Simulation summary

formula & symmetry & system & method & remark & calculated band gap [eV] \\
\hline
ordered Ta0.25Nb0.75VAl & Pmm2 & - & vdW-DF3-opt1 & - & 0.0 \\
Y2Sc2GaN5 & Immm & on the lattice of Y2Sc2InN5 & SCAN & - & 0.9 \\
PdZr2H2 & I4/mmm & - & HISS & doubtful: it relaxed to a cell whose proportions differ from the given one's by over 8% & 0.0 \\
MgZn3Se4 & R3m & - & r2SCAN+D3(BJ) & - & 2.1 \\
AgCs5Cl4 & I4/mmm & +1.6% strain applied along the [001] axis & hybrid DFT (HSE06) & - & 1.9 \\
ordered Mg0.5Cd0.5S & R3m & under biaxial strain of +1.5% in the (0001) plane, other dimensions fixed & DFT (r2SCAN) & - & 2.3 \\
CuIrMoW & Pmmm & - & HSE12 & - & 0.0 \\
AgAuCu2Sn8 & I4/mmm & - & DFT (r2SCAN) & - & 0.0 \\
Mo6GaSb & Pm-3 & - & DFT-LDA & - & 0.0 \\
Ag2PdY3 & P4/mmm & - & TM & - & 0.0 \\
AlLuY2S6 & R3 & - & hybrid DFT (HSE06) & - & 3.2 \\
ScLiSe2 & P-3m1 & cell parameters taken from LiScS2 & hybrid DFT (HSE06) & - & 1.4 \\